Simulation summary

hexagonal ZnCoPd6 (space group P-6m2), periodic 1/1 multilayer by GGA-PBEsol => E_form -0.1 eV per atom
TiCu3 (space group Pmmn) by GGA-PBEsol => E_form -0.1 eV per atom
tetragonal Zn2VS4 (space group I-4) by optPBE-vdW (remark: doubtful: it includes the strain energy of another functional's geometry) => E_form -0.8 eV per atom
tetragonal Fe4Ti2SiGe (space group P4/mmm), periodic 3/3 multilayer by GGA-PBEsol => E_form -0.7 eV per atom
rhombohedral BaSrRuNbO6 (space group R-3m), periodic 2/2 multilayer by r²SCAN => E_form -2.7 eV per atom
trigonal Ti6SnPb (space group P-3), periodic 3/3 multilayer by r²SCAN => E_form -0.2 eV per atom
tetragonal TaVPd (space group P4mm), periodic 1/1 multilayer by LDA (remark: doubtful: it includes the strain energy of another functional's geometry) => E_form -0.2 eV per atom
rhombohedral Hf3Ti3Te4Se2 (space group R32), periodic 1/1 multilayer by optB88-vdW (remark: doubtful: it includes the strain energy of another functional's geometry) => E_form -0.7 eV per atom
tetragonal SrRhO (space group P4_2/mmc) by TM (remark: doubtful: it includes the strain energy of another functional's geometry) => E_form -1.2 eV per atom
Ru2CuAl3 (space group Cmmm) by GGA-PBEsol => E_form -0.6 eV per atom
tetragonal Sc2Ir4SnGe (space group P4/nmm), periodic 2/2 multilayer by r²SCAN => E_form -0.7 eV per atom
Zr2Cu2SnSiP2 (space group P-4m2) by HSE => E_form -0.7 eV per atom
rhombohedral Ag2In2SeSTe2 (space group R3m), periodic 2/2 multilayer by GGA-PBEsol => E_form -0.2 eV per atom
trigonal VMoC2 (space group P3m1), periodic 4/4 multilayer by PET-OMat-S (machine-learned potential) => E_form -0.2 eV per atom